tetragonal CoFe2Ni (No. 123) was studied in EAM (force field) (remark: doubtful: it relaxed to a cell whose proportions differ from the given one's by over 8%; without LO-TO splitting), where its highest phonon wavenumber at q = 0 (without LO–TO splitting) equals 284 cm^-1. B2 BeNi was studied in SevenNet-0 (machine-learned potential), where its E_f equals -0.48 eV per atom. L12 Pt3Ge (Pm-3m) was studied in r²SCAN, where its density equals 17.91 g/cm3, its mean nearest-neighbour distance equals 2.783 Å, its lattice parameter along the a axis equals 3.936 Å and its mean Ge-site bond distance (CN = 12) equals 2.783 Å. orthorhombic B3N4Sc (No. 44) (in the AlB3N4 lattice) was studied in r2SCAN+D3(BJ), where its mean nearest-neighbour distance equals 1.483 Å and its mean Sc-site bond distance (CN = 3) equals 1.747 Å. Within SevenNet-l3i5 (machine-learned potential), rhombohedral GeSi (No. 166) (+2% equibiaxial strain in (0001)) is found to have a lowest optical phonon frequency at Γ (imaginary shown as negative) of 107.0 cm^-1. orthorhombic Ge2NbTi (No. 38) was studied in GGA-PBEsol, where its average volume per atom equals 16.2 Å³ per atom. Within GGA-PBEsol, wurtzite BP (No. 186) (-1% equibiaxial strain in (0001)) is found to have a computed Eg of 0.77 eV. Measurements on unstrained BP (zinc blende, F-43m) find a band gap of 2.0 eV. Ga3Al3NP5 (Cm) (+2% uniaxial strain along [010]) was studied in GFN1-xTB (tight binding), where its average volume per atom equals 20.6 Å³ per atom.